First-principles data

According to r²SCAN, Sn-119 Mossbauer data on Y3Al4Sn2 (C2/m) has an isomer shift against CaSnO3 or SnO2 (Sn) of 1.63 mm/s, a quadrupole splitting (Sn) of 0.41 mm/s, a field gradient Vzz (Sn) of -4.90 ×10²¹ V/m² and a field gradient's asymmetry (Sn) of 0.18. At the r²SCAN level, Ti2TaPtN (P4/mmm) shows a colour CIELAB (L*) of 78, a colour CIELAB (a*) of 0.00, a colour CIELAB (b*) of 2 and a colour CIELAB (C*) of 2. At the r²SCAN level, YPu2F8 (C2/m) shows a nearest neighbours (Y–F) of 2.15 Å and a nearest neighbours (Pu–F) of 2.34 Å. At the HSE06 level, K2TlUBr6 (C2/m) shows a calculated least direct gap of 2.89 eV.